ordered Mg0.25Zn0.75S (space group P3m1), (11-20) face, 3.8 Å film by RPBE -> ionisation energy 6.38 eV
CoNiSi (space group Pnma), (010) face, 5.5 Å film by PBEsol -> surface energy γ 2.64 J/m2